hcp scandium (space group P6_3/mmc, No. 194), -1.5% uniaxial strain along [0001]
functional: PBEsol
lattice constant a: 3.287 Å
lattice constant c: 5.006 Å
density: 3.188 g/cm³
mean distance to the nearest neighbour: 3.141 Å
shortest distance from Sc to its first shell of neighbours: 3.141 Å
longest distance from Sc to its first shell of neighbours: 3.287 Å
lab value: unstrained Sc (P63/mmc): density = 2.995 g/cm³ (293 K); unstrained Sc (hcp (A3), P63/mmc): a = 3.31, c = 5.25 Å